compound & space group & functional & lowest zone-center optical phonon frequency (negative if imaginary) [1/cm] \\
\hline
CaPdAg4 & F-43m & HSE06 & 35.22 \\